DFT results

Formula & System & Functional & Remark & Result \\
\hline
pristine copper (100) substrate & Sn atom (in C6H18N3Sn; bonded to 3 N, and to 2 Cu of the surface) of reacted Sn(NMe2)4 (split into C6H18N3Sn (on Cu) and C2H6N (on Cu)), surface coverage 0.99 nm⁻² & r²SCAN ΔSCF on r²SCAN+rVV10 geometries & its lab check passed, but had no case like this; its calibration, in a metal, may not carry over; other products may be lower & core-level Sn 3d5/2 binding energy (from the Fermi level, calibrated to one measured line) 485.44 eV \\
the reaction CO2* → CO* + O* on Ir(211) precovered with 5.5 O per nm² & 1.09 nm² cell & rev-vdW-DF2 & this method missed its lab check on clean surfaces' barriers & activation barrier from the adsorbed reactant 0.83 eV; reverse activation barrier from the separately adsorbed products 0.85 eV; energy of the transition state relative to the gas-phase reactant 0.57 eV \\